Simulation summary

formula, symmetry, system, functional, computed smallest direct gap [eV]
ordered InP0.5As0.25Sb0.25(010) slab, Cm, 4.4 Å slab, DFT-r2SCAN, 1.985